Computed values

We ran HSE06 on a vacancy of Al in θ-Al2O3 (C2/m) (charge 0, spin 3/2, on the Al site with 4 O at a mean 1.77 Å, about C2 symmetry, nucleus: Al with 6 O at 1.82 to 1.95 Å, part of the defect, 3.58 Å from the atom with the most spin) (remark: the ground state is unsure; the isotropic part lacks core polarization) and found that its isotropic hyperfine parameter a for ²⁷Al is -8.38 MHz and its axial hyperfine coupling constant b of ²⁷Al with A∥ = a + 2b is 0.36 MHz. When a Cl atom (bonded to Si and Co of the surface) of reacted SiMe2Cl2 (split into C2H6ClSi (on Co) and Cl (on Co and Si)) on uncovered (111) face of CoSi₂ with a terminal silicon–cobalt–silicon trilayer (θ = 0.91 nm⁻²) is calculated with PBEsol ΔSCF on r2SCAN+rVV10 geometries (remark: its lab check passed, but had no case like this; other products may be lower), the Cl 2p3/2 binding energy (referenced to the Fermi level, calibrated to one measured line) is 198.90 eV. When the ligand transfer F* + SiCl2(CH3)2 → Cl* + SiFCl(CH3)2, which hands Cl to a top Mg atom (originally bonded to 5 F) on (110) MgF₂ (cell area 1.58 nm²) is calculated with RPBE//r2SCAN+rVV10 (remark: r2SCAN+rVV10 missed its lab check on barriers), the activation energy from the adsorbed state is 0.92 eV, the ΔETS (relative to the separated reactants) is 0.89 eV and the ETS − E_products(ads) is 0.48 eV. We ran harmonic transition-state theory on rev-vdW-DF2 on the reaction RhF6* → RhF5* + F* on Si-terminated MnP-type RhSi(011) (axes b < a < c) (remark: this method missed its lab check on barriers; it probably has a faster way to split) and found that its log10 of the forward rate constant in s⁻¹ at 200 °C is 10.6, its log10 of the forward rate constant in s⁻¹ at 300 °C is 11.0, its log10 of the forward rate constant in s⁻¹ at 400 °C is 11.3, its log10 of the reverse rate coefficient in s⁻¹ per surface site at 300 °C, for unit coverages of the reacting species is -12.9 and its log10 of the reactive sticking probability at 300 °C is 0.0.